Relaxed structures from a DFT study of B on In's site next to interstitial H in InP (F-43m)

They can include metastable forms, forms that only their symmetry keeps from distorting, and reference structures, such as a clean host or a free molecule. Many lattices were held, and may come from another functional. Learned potentials proposed many of the starting structures, and made any amorphous part.

A supercell with the defect (1 B, 1 H, 31 In and 32 P atoms, charge -1), relaxed in r2SCAN:
65
Lattice="0 0 11.8134 0 11.8135 0 -11.8135 0 0" pbc="T T T"
In -5.905 0.009 0.002
In -5.907 5.895 0
In -2.932 8.845 0
In -8.847 8.875 0.017
P -10.336 1.474 1.473
P -4.424 1.475 1.483
P -1.492 4.421 1.466
P -7.445 4.462 1.527
P -10.347 7.369 1.453
P -4.425 7.377 1.481
P -7.37 10.348 1.506
P -1.44 10.267 1.53
In -5.937 2.957 2.949
In -8.878 0 2.974
In -11.803 2.962 2.952
In -2.928 5.939 2.979
In -5.907 8.845 2.975
In -2.953 11.774 2.953
In -8.976 5.936 3.054
In -11.784 8.737 3.057
P -1.492 1.464 4.415
P -4.44 4.421 4.415
P -7.44 1.523 4.457
P -7.415 7.403 4.46
P -10.317 10.305 4.458
P -4.377 10.268 4.467
P -10.621 4.573 4.563
H -1.333 4.55 4.574
P -1.294 7.097 4.612
B -0.635 5.246 5.273
In -2.956 2.961 5.918
In -8.981 3.054 5.916
In -5.935 5.885 5.882
In -2.849 8.737 5.936
In -5.91 11.811 5.894
In -0.024 11.792 5.882
In -8.913 8.814 6.029
P -1.344 4.572 7.1
P -10.468 7.267 7.253
P -10.349 1.458 7.37
P -4.434 1.473 7.385
P -7.422 4.46 7.396
P -4.453 7.369 7.373
P -1.448 10.305 7.402
P -7.371 10.351 7.402
In -11.803 3.052 8.74
In -2.853 5.936 8.745
In -2.932 0 8.841
In -5.913 2.984 8.837
In -8.917 6.036 8.804
In -11.691 8.814 8.808
In -8.848 0.027 8.872
In -5.89 8.875 8.873
P -1.45 1.523 10.28
P -10.324 4.459 10.298
P -4.38 4.462 10.275
P -1.447 7.403 10.305
P -10.318 10.351 10.35
P -7.37 1.511 10.35
P -7.368 7.396 10.352
P -4.4 10.348 10.35
In -8.883 2.984 11.807
In -2.958 2.957 11.783
In -0.025 5.884 11.785
In -0.013 11.811 11.811

A supercell with the defect (1 B, 1 H, 31 In and 32 P atoms, charge -1), relaxed in HSE06:
65
Lattice="0 0 11.8134 0 11.8135 0 -11.8135 0 0" pbc="T T T"
In -5.905 0.009 0.002
In -5.906 5.895 0.001
In -2.931 8.843 0
In -8.846 8.875 0.018
P -10.338 1.475 1.474
P -4.425 1.476 1.482
P -1.492 4.421 1.464
P -7.445 4.462 1.526
P -10.348 7.369 1.454
P -4.424 7.376 1.482
P -7.37 10.348 1.506
P -1.441 10.268 1.53
In -5.939 2.956 2.949
In -8.879 -0.001 2.975
In -11.805 2.963 2.953
In -2.929 5.934 2.978
In -5.907 8.843 2.976
In -2.954 11.774 2.953
In -8.977 5.936 3.054
In -11.784 8.736 3.058
P -1.493 1.465 4.414
P -4.442 4.42 4.415
P -7.441 1.523 4.457
P -7.416 7.402 4.46
P -10.319 10.305 4.458
P -4.377 10.268 4.466
P -10.624 4.571 4.562
H -1.329 4.551 4.578
P -1.301 7.094 4.606
B -0.63 5.252 5.277
In -2.954 2.962 5.916
In -8.982 3.053 5.918
In -5.935 5.884 5.883
In -2.849 8.735 5.936
In -5.908 11.811 5.894
In -0.025 11.791 5.881
In -8.91 8.816 6.029
P -1.345 4.571 7.097
P -10.461 7.273 7.258
P -10.351 1.458 7.369
P -4.433 1.475 7.383
P -7.423 4.46 7.395
P -4.453 7.369 7.373
P -1.449 10.305 7.401
P -7.369 10.353 7.402
In -11.803 3.052 8.739
In -2.853 5.936 8.744
In -2.932 -0.001 8.841
In -5.913 2.984 8.836
In -8.914 6.035 8.807
In -11.691 8.816 8.809
In -8.848 0.027 8.872
In -5.889 8.875 8.874
P -7.371 1.511 10.349
P -1.45 1.523 10.279
P -10.325 4.46 10.298
P -4.381 4.462 10.275
P -1.447 7.402 10.304
P -7.367 7.397 10.353
P -4.4 10.348 10.35
P -10.318 10.352 10.351
In -8.884 2.984 11.808
In -2.957 2.956 11.782
In -0.024 5.885 11.785
In -0.013 11.811 11.812

A supercell with the defect (1 B, 1 H, 31 In and 32 P atoms, charge -1), relaxed in PBEsol:
65
Lattice="0 0 11.8134 0 11.8135 0 -11.8135 0 0" pbc="T T T"
In -5.905 0.009 0.002
In -5.907 5.896 0
In -2.932 8.844 0.002
In -8.847 8.875 0.017
P -10.335 1.473 1.47
P -4.423 1.474 1.483
P -1.494 4.422 1.47
P -7.446 4.464 1.527
P -10.347 7.365 1.452
P -4.423 7.374 1.484
P -7.37 10.348 1.507
P -1.438 10.265 1.532
In -11.801 2.962 2.95
In -5.936 2.958 2.947
In -8.878 0.001 2.974
In -2.919 5.946 2.988
In -5.905 8.844 2.975
In -2.953 11.773 2.954
In -8.974 5.938 3.058
In -11.779 8.734 3.059
P -1.493 1.469 4.414
P -4.436 4.423 4.413
P -7.44 1.525 4.456
P -7.414 7.405 4.464
P -10.316 10.305 4.459
P -4.374 10.265 4.469
H -1.334 4.539 4.574
P -10.628 4.577 4.562
P -1.277 7.092 4.629
B -0.624 5.248 5.283
In -2.957 2.962 5.919
In -8.982 3.056 5.914
In -5.935 5.881 5.881
In -2.848 8.734 5.941
In -5.911 11.809 5.894
In -0.027 11.792 5.88
In -8.916 8.813 6.033
P -1.345 4.576 7.092
P -10.491 7.253 7.229
P -10.352 1.459 7.368
P -4.436 1.473 7.385
P -7.427 4.463 7.396
P -4.455 7.365 7.374
P -7.374 10.35 7.403
P -1.447 10.304 7.404
In -11.806 3.056 8.738
In -2.849 5.938 8.747
In -2.933 0 8.841
In -5.914 2.987 8.835
In -8.923 6.042 8.798
In -11.687 8.812 8.805
In -8.848 0.032 8.872
In -5.889 8.875 8.874
P -1.451 1.525 10.279
P -10.324 4.463 10.294
P -4.379 4.464 10.275
P -7.372 7.396 10.348
P -1.443 7.405 10.306
P -10.317 10.35 10.346
P -7.369 1.514 10.35
P -4.399 10.348 10.35
In -8.885 2.986 11.806
In -2.959 2.957 11.784
In -0.026 5.88 11.786
In -0.013 11.809 11.809

A supercell with the defect (1 B, 1 H, 31 In and 32 P atoms, charge -1), relaxed in RPBE:
65
Lattice="0 0 11.8134 0 11.8135 0 -11.8135 0 0" pbc="T T T"
In -5.905 0.008 0.002
In -2.931 8.844 0.003
In -8.846 8.875 0.017
P -10.347 7.365 1.45
P -10.335 1.469 1.465
P -4.422 1.474 1.484
P -1.493 4.424 1.474
P -7.447 4.465 1.532
P -4.428 7.373 1.479
P -7.368 10.348 1.508
P -1.436 10.263 1.536
In -5.933 2.959 2.949
In -8.878 0.002 2.974
In -11.789 2.963 2.951
In -2.917 5.957 2.989
In -5.904 8.844 2.976
In -2.951 11.776 2.955
In -8.974 5.94 3.061
In -11.778 8.734 3.061
P -1.492 1.473 4.415
P -4.432 4.424 4.414
P -7.442 1.529 4.457
P -7.414 7.408 4.466
P -10.314 10.306 4.46
P -4.371 10.263 4.47
H -1.331 4.546 4.576
P -10.622 4.585 4.574
P -1.269 7.095 4.638
B -0.627 5.245 5.28
In -2.956 2.963 5.932
In -8.982 3.057 5.917
In -5.935 5.878 5.879
In -2.846 8.733 5.942
In -5.915 11.805 5.884
In -0.029 11.792 5.877
In -8.924 8.807 6.038
P -1.333 4.585 7.098
P -10.516 7.233 7.204
P -10.352 1.456 7.368
P -4.442 1.469 7.385
P -7.427 4.463 7.399
P -4.457 7.364 7.374
P -7.377 10.347 7.402
P -1.447 10.306 7.406
In -11.803 3.056 8.737
In -2.846 5.94 8.747
In -2.933 0.001 8.842
In -5.913 2.989 8.837
In -8.936 6.049 8.785
In -11.683 8.807 8.796
In -8.847 0.033 8.874
In -5.89 8.875 8.874
P -1.449 1.529 10.278
P -10.321 4.463 10.293
P -4.375 4.465 10.273
P -7.377 7.393 10.343
P -1.441 7.408 10.306
P -10.318 10.347 10.344
P -7.367 1.515 10.353
P -4.399 10.348 10.352
In -8.884 2.989 11.808
In -2.958 2.959 11.786
In -5.912 5.888 11.809
In -0.028 5.879 11.785
In -0.023 11.806 11.805
